Simulation summary

[r²SCAN+rVV10] tetragonal AsBa2KO (space group P4/mmm, tetragonal): basal-plane hole effective mass = 0.56 m0, hole effective mass along c = 0.24 m0